{"compound": "monoclinic ZrO2", "space_group": "P21/c", "system": "C on O's site, charge +2, spin 1, on the O site with 3 Zr at a mean 2.09 Å, about C1 symmetry, nucleus: Zr with 6 O at 2.03 to 2.19 Å and 1 C at 2.40 Å, 2.4 Å from the atom with the most spin", "method": "HSE06", "remark": "this charge is never the stable one; the ground state is unsure; the isotropic part lacks core polarization", "⁹¹Zr anisotropic hyperfine coupling constant b (A∥ = a + 2b) [MHz]": -5.47}